Calculated properties

* lanthanum platinum phosphide (La2PtP2) (space group P63/mmc), on the lattice of La2PtAs2: MS0 DOS within ~0.2 eV of EF 0.131 states/eV per atom
* TlSnGaF6 (space group P3): rev-vdW-DF2 cell volume per atom 16.3 Å³ per atom
* SnSeO5 (space group C2/c), at 1.5 GPa: PBEsol me* 0.46 mₑ
* Ruddlesden–Popper Ba3O7Zr2: HSE06 computed Eg^dir 4.865 eV
* C7H5NS5 (space group P-1): HSE06+D3(BJ) (remark: doubtful: it includes the strain energy of another functional's geometry) formation energy per atom 0.10 eV atom⁻¹
* Zr6AgSn intermetallic (space group Pm-3): PBEsol (remark: without LO-TO splitting) maximum zone-center phonon frequency (no LO-TO splitting) 250 cm^-1
* Ta5Mn3 (space group P4/mmm), +2.25% uniaxial strain along [001], other dimensions held: r²SCAN computed bandgap energy 0.00 eV
* Co8P8Te5Se3 (space group P1): PBEsol (remark: doubtful: the gap is so narrow that the bands may be inverted) harmonic mean of the directional hole effective masses 0.483 mₑ
* GeHf3O8 (space group Cmmm): HSE06 (remark: doubtful) harmonic mean of the directional hole effective masses 0.885 mₑ
* Cs2CaZn2S4 (space group C2/m): PET-OMAD-S (machine-learned potential) formation energy per atom -1.30 eV atom⁻¹
* O3SSi2 (space group Cc), P1 order with 54% unlike pairs: r²SCAN cell volume per atom 16.0 Å³ per atom
* Fe3Co3Ni (space group I4mm), -2.4% biaxial strain in the (110) plane: EAM (force field) cell volume per atom 11.2 Å³ per atom
* La10Ag8ZnPt intermetallic (space group I4/mmm): r²SCAN+SOC (remark: doubtful: it includes the strain energy of another functional's geometry) formation energy per atom -0.36 eV atom⁻¹
* MoPtAgAl (space group F-43m): PET-OMat-S (machine-learned potential) cell volume per atom 15.9 Å³ per atom
* HgMg2SeTe4Zn2 (space group Cm), +1% biaxial strain in the (010) plane: PET-OMAD-S (machine-learned potential) E(ε) − E(0) 1.366 meV per atom, average in-plane stress (tensile positive) 0.724 GPa
* AgZrPd2 intermetallic (space group P63/mmc): r²SCAN calculated density 9.549 g cm⁻³, ⟨dNN⟩ 2.717 Å, cell length a 4.446 Å, lattice parameter c 8.370 Å, average distance from the Ag site to its 6 nearest neighbors 2.674 Å
* HfNb2P (space group Cmcm), +4.5% biaxial strain in the (001) plane: WC DOS within ~0.2 eV of EF 0.460 states/eV per atom
* BaCuZn2 intermetallic (space group Cmcm): vdW-DF-C09 DOS within ~0.2 eV of EF 0.508 states/eV per atom
* cesium rubidium calcium phosphide (CsRbCa2P2) (space group P4mm): r²SCAN+D3(BJ) (remark: doubtful: it includes the strain energy of another functional's geometry) formation energy per atom -0.99 eV atom⁻¹
* CuPo2Rb2 (space group Ibam), +1.5% biaxial strain in the (001) plane, other dimensions held: r²SCAN DOS within ~0.2 eV of EF 0.924 states/eV per atom, E(ε) − E(0) 1.918 meV per atom, average in-plane stress (tensile positive) 0.504 GPa
* scandium ruthenium selenide (Sc6RuSe2) (space group P-62m): LDA DOS within ~0.2 eV of EF 1.020 states/eV per atom
* CaIn2Pb intermetallic (space group P4/mmm): PBEsol elastic modulus C13 33.45 GPa, elastic modulus C33 66.71 GPa, elastic modulus C44 20.74 GPa, polycrystalline Poisson's ratio ν (Hill average) 0.312, polycrystalline longitudinal elastic wave velocity vl 3.026 km/s, isotropic aggregate VS 1.582 km/s
* Cr7Pb intermetallic (space group I4/mmm), on the lattice of Cr7Ga: r²SCAN (remark: doubtful) bulk modulus K 133 GPa
* indium aluminum selenide (InAlSe3) (space group Cmc21), +1.5% biaxial strain in the (010) plane: rev-vdW-DF2 E(ε) − E(0) 3.547 meV per atom, average in-plane stress (tensile positive) 1.460 GPa